First-principles data

Q: What does RPBE ΔSCF on r2SCAN+rVV10 geometries give for a surface Cu atom (bonded to 9 Cu, and to Br of the adsorbate; level with the adsorbate-free surface's top heavy atom; one of 3 alike) beside reacted HBr (split into Br (on Cu) and H (on Cu)) on bare Cu(111) surface (θ = 1.14 nm⁻²) (remark: other products may be lower)?
A: The Cu 2p3/2 binding energy (referenced to the Fermi level, calibrated to one measured line) is 932.61 eV and the copper 2p3/2 core-electron binding energy shift (ΔCEBE) from the same level in the substrate is -0.20 eV.